Calculated properties

- Sc6InAl5 in C2/m, Cd_Al center (site 3 of 3), 1 out of 10: HSE12s near-Fermi-level density of states (DOS, window half-width ≈ 0.4 eV) 0.402 states/eV per atom
- In2PSb in P3m1, S substituting for P, 1 in 9: rev-vdW-DF2 near-Fermi-level density of states (DOS, window half-width ≈ 0.4 eV) 0.138 states/eV per atom
- HfTi3Cu2 in P4mm, (110) surface, 6.3 Å film: HISS vacuum work function 4.02 eV
- TiSe2 in Fd-3m, (001) surface, 10.0 Å film: hybrid DFT (HSE06) EA 5.34 eV
- Ba2CuSi2O7 in P-421m: MACE-MPA-0 (machine-learned potential) formation energy -2.70 eV atom⁻¹
- InGaAs2 in Cmmm: hybrid DFT (HSE06) Debye temperature Θ_D from the average sound velocity 258.0 K
- pyrite-type GeN2 in Pa-3, W substituting for Ge, 1 in 8: DFT (r2SCAN) total spin magnetic moment of the cell 2 μ_B
- SrLaSi4 in I-4m2, (100) slab, thickness t = 8.7 Å: DFT (PBEsol) vacuum work function 3.34 eV